Computed values

the P21/c monoclinic phase of Hf$_{0.5}$Zr$_{0.5}$O$_2$ with Y dopants at 6.25% of cation sites and charge-neutralizing O vacancies at 1.56% of sites (in-plane lattice fixed to the polar phase's (111) plane at +1% biaxial strain, most stable orientation of this phase, one Hf$_{15}$Zr$_{15}$Y$_2$O$_{63}$ special quasirandom structure) was studied in PBEsol (remark: not checked against measurements; the monoclinic phase is strongly distorted), where its relative energy with respect to the ferroelectric Pca2_1 film equals 47.8 meV per formula unit.

missing oxygen atom in amorphous Ga-Zn oxide with an Ga-to-Zn atomic ratio of 1:1 (sample #5, 162 atoms) was studied in HSE06 + transition-state theory with r2SCAN prefactors (remark: a learned potential made the glass; not checked against measurements; a lower path may be missing), where its log10 D (cm²/s) at 100 °C, q = +2 equals -21.9, its log10 D (cm²/s) at 200 °C, q = +2 equals -17.7, its log10 D (cm²/s) at 300 °C, q = +2 equals -15.0 and its log10 D (cm²/s) at 400 °C, q = +2 equals -13.1.

An O atom (bonded to 3 Ga; 3.37 Å from the defect) at an O vacancy holding two H (charge 0; as two H on metals; the missing O was bonded to 3 In; nearest metals In at 2.1 Å, In at 2.1 Å, In at 2.1 Å, Ga at 3.2 Å and Zn at 3.7 Å) in amorphous indium gallium zinc oxide with an atomic ratio of In:Ga:Zn = 1:2:1 was studied in r2SCAN (remark: not checked against measurements; a learned potential made the glass; with the core hole its sign may differ), where its initial-state O 1s binding energy relative to the average for oxygen in the defect-free film equals 0.42 eV and its initial-state chemical shift of the O 1s XPS binding energy from the same atom's defect-free value equals 0.33 eV.

Within one-shot HSE06 on r2SCAN+rVV10 orbitals and geometries, a free-standing (110) film of 7 cation layers cut from zinc blende (F-43m) ZnO (indexed on a 4.5 × 4.5 × 4.5 Å cell, bare) (remark: this method missed its lab check; the k-mesh can miss a band edge) is found to have a mean bulk-based ionization potential (IP) of the top and bottom surfaces of 7.28 eV.

Within r2SCAN+rVV10, iridium (111) surface, bare before adsorption, with 11.8 × 10¹⁴ S atoms/cm² adsorbed (A = 0.76 nm² per surface cell) (remark: a rebuilt layer, which a real surface needn't reach; from a provisional projection) is found to have a pre-modification mean ICOHP of intact back bonds to Ir for lifted surface Ir coordinated by 4 added S of -1.57 eV and an ICOHP averaged over the remaining back bonds to Ir after the modification step, for a lifted surface Ir bonded to 4 of the added S atoms of -0.86 eV.

Within transition-state theory on r2SCAN+rVV10, the reaction O-H* + SiMe3(NMe2) → O-SiMe3* + HNMe2 (SiMe3(NMe2) = (dimethylamino)trimethylsilane) on wurtzite CoO(0001) with 5.7 bridging OH per nm² (a model of native cobalt oxide) (1.40 nm² supercell, gas pressure 10 Pa) (remark: not checked against measurements; with estimated vibrations) is found to have an Arrhenius activation energy of the gaseous product's desorption step, 250 °C of 0.39 eV, a log₁₀ of the Arrhenius prefactor for desorption of the gaseous reaction product, in s⁻¹, at 250 °C of 16.3 and a log10 k$_{des}$ (k$_{des}$ in s⁻¹) for the gaseous product at 250 °C of 12.5.

GaOCl → GaCl + O (gas phase) was studied in CCSD(T)//ωB97X-D3(BJ) (remark: not checked against measurements), where its BDE at 0 K equals 3.16 eV.

a single Cu adatom on Ni(100) was studied in RPBE (remark: the same calculation in r2SCAN+rVV10 missed its lab check on metal adatoms), where its energy change on adsorbing an isolated atom on the surface (negative if bound) equals -2.788 eV.

Within ωB97M-V/SMD//B3LYP-D4, the aqueous cleavage of the Si-C bond of Si(OH)3-CH2Cl (a cluster model of a low-k film, as made or after a plasma) by HF (3 further explicit waters, etchant at 1 mol/L, associative path) (remark: this method missed its lab check) is found to have a gas-phase electronic contribution to ΔG‡ at 25 °C of 74.2 kJ mol⁻¹, a ΔΔG‡_solv (continuum model, 25 °C) of 13.4 kJ mol⁻¹, a vibrational zero-point term in the activation Gibbs energy at T = 25 °C of 6.7 kJ mol⁻¹, a finite-temperature enthalpy correction to the Gibbs free energy barrier (without ZPVE) at 25 °C of -2.0 kJ mol⁻¹ and an activation entropy term −TΔS‡ at 25 °C of 54.5 kJ mol⁻¹.

Within transition-state theory with Eckart tunneling on CCSD(T)//ωB97X-D3(BJ), the gas-phase reaction between Si(CH$_3$)$_4$ and OH yielding Si(CH$_2$)(CH$_3$)$_3$ and H$_2$O by abstraction (remark: this method's rates of abstraction were about tenfold off measurements) is found to have a log10 k$_{HPL}$ at 100 °C (k in cm³/molecule/s) of -12.8, a log10 k$_{HPL}$ at 200 °C (k in cm³/molecule/s) of -12.6, a log10 k$_{HPL}$ at 300 °C (k in cm³/molecule/s) of -12.5 and a log10 k$_{HPL}$ at 400 °C (k in cm³/molecule/s) of -12.3.

Within RPBE//rev-vdW-DF2, the reaction cyclo[CH(SiI)CHCHCHCH]* → cyclo[CH(Si)CHCHCHCH]* + I* on Si-terminated IrSi(011) (axes b < a < c) (remark: not checked against measurements) is found to have a reaction energy for separately adsorbed reactants and products of -0.24 eV.

Within r2SCAN on r2SCAN+rVV10 geometries, a freestanding HfO$_2$ membrane with (101) faces and 6 cation layers, derived from the tetragonal P42/nmc polymorph (indexed with a = 3.6 Å, b = 3.6 Å, c = 5.2 Å, clean slab, 1 Hf replaced by Ca in the middle layers, with 1 O vacancy, per 45 Å² cell) (remark: not checked against measurements; the doped film is only metastable) is found to have a solution energy (taking up rock-salt CaO and giving off monoclinic HfO2) of -0.173 eV per Ca and an absolute difference in vacuum-level step between the doped and undoped films of 0.24 eV.

Within r2SCAN+rVV10, BuOH adsorbed on bare TiN(100) (molecularly adsorbed at 0.86 per nm²) (remark: this method missed its lab check) is found to have an adsorption energy (negative if bound) of -1.11 eV.

Within rev-vdW-DF2//r2SCAN+rVV10, the reaction SiH2* → Si* + H2(g) (elimination from an adsorbed fragment; the group's H leaves with one of its own H atoms) bridging the two atoms of one dimer (Ge and Ge) on otherwise H-covered Si(001)-2×1, with its top layer of Ge (2.36 nm² cell) (remark: not checked against measurements; a higher saddle may lie on the way) is found to have an activation barrier of 1.66 eV and an E$_a$,rev (from adsorbed products) of 0.44 eV.

A $\mathrm{Au_{C}}$ center in diamond (carbon) (lowest-energy configuration for each charge state) was studied in HSE06 (remark: the spin is unsure), where its minimum principal component of the elastic dipole tensor, charge state +1, Fermi level at the valence band maximum (positive for expansion) equals 33.7 eV, its middle of the three eigenvalues of the elastic dipole P, charge state q = +1, Fermi level pinned at the VBM, P > 0 for expansion equals 48.1 eV and its P$_1$ in the +1 charge state for E$_F$ = E$_v$ (elastic dipole principal values ordered P$_1$ ≥ P$_2$ ≥ P$_3$, positive for dilatation of the crystal) equals 48.1 eV.

The reaction BCl3(g) + H* → BCl2* + HCl(g) (exchange with a surface group; the two bonds swap partners) at a surface Si atom that is rebonded to a step on H-covered Si(001)-2×1 with rebonded SB steps (4.73 nm² cell) was studied in r2SCAN+rVV10, where its d(B–Si) at the TS (bond formed) equals 2.15 angstrom, its d(Cl–H) at the TS (bond formed) equals 1.60 angstrom, its d(Si–H) at the TS (bond cleaved) equals 1.87 angstrom, its d(B–Cl) at the TS (bond cleaved) equals 2.37 angstrom and its ν$_i$(TS), lower bound equals 636 cm^-1.

Within HSE06, P on Al's site in α-Al2O3 in R-3c (net spin 0 μB at charge 0 and 1 μB at charge -1) is found to have a generalised configuration coordinate offset ΔQ between the 0 and -1 charge states of 3.52 amu^½ Å and a largest shift in atomic position between the relaxed 0 and -1 charge states of 0.35 angstrom.

Pt(MeCp)Me3 adsorbed on fluorinated β-Ga2O3(010), with 2.9 terminal F and 8.7 bridging F per nm² (molecularly adsorbed at 0.73 per nm²) was studied in HSE06-D3//r2SCAN+rVV10 (remark: not checked against measurements; the surface is metastable, as it has a lower form; a bond of the surface opens), where its adsorption energy (negative if bound) equals -1.40 eV.

Within LDA on r2SCAN+rVV10 geometries, a shorted capacitor of polar (Pca21) Hf0.5Zr0.5O2 (001) between W(110) electrodes (8 cation planes thick, ordered alloy, bcc W strained to fit the film, abrupt single-domain model, polarization counted from cubic fluorite, with Ta in place of all the outermost cations and 1/2 O added for each outermost cation at its top interface, polarized away from the top interface) (remark: not checked against measurements) is found to have a ΔΦ$_{Bn}$ (top interface, vs. stoichiometric interface) of 0.33 eV.

A C atom (in C5H9N2, which has no bond to the surface; bonded to H, C and N; one of 2 alike) of reacted 1,3-dimethylimidazol-2-ylidene (turned into C5H9N2 (with H from the slab, with no bond to the surface)) on H/Ru(0001) (1 ML, fcc hollow) (adsorption density 0.99 nm⁻²) was studied in RPBE ΔSCF on r2SCAN+rVV10 geometries (remark: not checked against measurements; other products may be lower; the hole is probably overscreened in this small cell; a charge-transfer final state, so the main line may lie higher), where its core-level C 1s binding-energy shift (relative to C bonded to H, C and N in gaseous IMe, after adding the adsorbate-free surface's work function) equals 0.42 eV.

Within RPBE, O at the coincidence interface of Cu(111) with O-terminated α-Al2O3(0001) (one solute atom per 0.72 nm², matched at 13:4 surface cells, rotated by 13.9°, Al2O3 strained by -4.2% and -4.2%) (remark: the same calculation in r2SCAN missed its lab check; an idealized interface, with no sites tried inside the Al2O3; the host has moments that may be an artifact; the conductor would break within itself first; the fracture surfaces are metastable; the bare oxygen-rich face may have a lower form) is found to have a Rice-Wang change in work of separation per solute atom, solute on the Cu fracture surface (negative if embrittling) of -1.13 eV.

Within r2SCAN, an In atom (bonded to 6 O at 2.06 to 2.58 Å) in amorphous indium gallium zinc oxide with an atomic ratio of In:Ga:Zn = 3:1:2 (melt-quench model no. 7, without defects) (remark: such values missed their lab check, which had only other elements; a learned potential made the glass; the sign means little, as η is near 1) is found to have a ¹¹⁵In nuclear quadrupole coupling constant (C_Q) of 293 MHz and an asymmetry η$_Q$ of the quadrupole coupling tensor of 0.97.

Within PBE0-D3(BJ)//ωB97X-D3(BJ), the gas-phase dissociative ionization e⁻ + SnMe3(NHMe) → SnMe2(NHMe) + CH3⁺ + 2 e⁻ (remark: not checked against measurements) is found to have an E$_{th}$ (thermochemical, 0 K) of 12.71 eV.

Interstitial H diffusion in RuO$_2$ (ruthenium oxide) in P4$_2$/mnm (tunneling neglected, along the fastest direction [001], p(H$_2$) = 1 bar, assuming a dilute solution and no compound formation) was studied in RPBE + harmonic transition-state theory on rescaled r2SCAN geometries and vibrations (remark: not checked against measurements; run without spin, though r2SCAN would give the crystal moments), where its common logarithm of the permeability coefficient in atoms per metre per second at 100 °C equals 8.2, its common logarithm of the permeability coefficient in atoms per metre per second at 400 °C equals 13.2 and its common logarithm of the permeability coefficient in atoms per metre per second at 800 °C equals 15.6.

B in place of one Si atom 0.6 Å below the Co/Si-terminated CoSi(100) surface was studied in RPBE on rescaled rev-vdW-DF2 geometries (remark: the same calculation in rev-vdW-DF2 missed its lab check on pure metals), where its impurity segregation energy, E(this site) − E(same site type 4.4 Å deep) equals 0.16 eV.

Within rev-vdW-DF2, an ordered monolayer of the phosphonic acid C6H7O3P (R-PO(OH)2 → RPO3H* + ½ H2, R = phenyl) on clean Mo(110) (4.09 molecules/nm², 2 per cell) (remark: this kind of calculation missed its lab check) is found to have a z$_{max}$(molecules) − z$_{max}$(uncoated surface), excluding H atoms of 7.3 angstrom.

Within r2SCAN-D4//PBE0-D3(BJ), the gas-phase reaction In(allyl)Cl2 → InCl2 + allyl (remark: not checked against measurements) is found to have a ΔH$_{diss}$(298 K) of the bond of 164.1 kJ mol⁻¹.

An O atom (bonded to 1 Ga and 3 Zn at 1.87 to 2.09 Å) in amorphous Ga-Zn oxide (Ga:Zn = 1:2) (defect-free, quenched sample 2) was studied in r2SCAN with semicore states (remark: such values missed their lab check; a learned potential made the glass), where its ¹⁷O NMR quadrupolar coupling parameter C_Q equals -3.21 MHz.

Within HISS, a $\mathrm{Se_{O}}$ center in quartz (silicon(IV) oxide) in P3$_2$21 (net spin moment: 2 μB for charge +2, 1 μB for charge +1, metastable defect configuration for charge +1) (remark: the spin is unsure; such barriers missed their lab check, and real ones can be far lower) is found to have a classical h⁺ capture barrier (CCD curve crossing, q$_{initial}$ = +1) of 0.37 eV and a ΔE$_b$ for h⁺ capture (Marcus), initial charge state +1 of 0.31 eV.

a substitutional fluorine impurity (F_O) in an amorphous oxide of In and Ga in the atomic ratio 1:1 (charge -1, as a fluoride ion, with two electrons trapped near it, with F bonded to Ga at 2.06 Å, In at 2.21 Å, In at 2.33 Å) was studied in r2SCAN (remark: a learned potential made the glass; in a larger cell the conduction band may take its electrons), where its highest defect-mode frequency in the harmonic, fixed-host approximation equals 381 cm^-1 and its Bader charge on that F atom equals -0.80 e.

CH* on Co(0001) (lateral cell area: 0.85 nm²) was studied in RPBE//rev-vdW-DF2 (remark: not checked against measurements), where its average formation energy per adsorbed species at 18.8 per square nanometre, relative to CH$_4$ and H$_2$ in the gas phase equals 1.99 eV.

near-interfacial V_O in a stack of nitrided SiO$_2$ on the polar basal planes of 4H-SiC (0.4 Å into the amorphous SiO2 from interface 1, the Si face, (0001), of 4H-SiC against nitrided SiO2, total charge 0, reaction: Si-Si + H2 → Si-H + H-Si) was studied in r2SCAN (remark: one path at one site in one model; may include a change elsewhere in the stack; not checked against measurements), where its initial-state energy, E$_{IS}$, with the lone neutral site and H$_2$ in the gas phase as the energy zero equals 0.02 eV, its E$_{TS}$ relative to neutral site + H$_2$(g) equals 1.86 eV and its energy change from the isolated neutral site and gaseous H$_2$ to the final state equals -0.32 eV.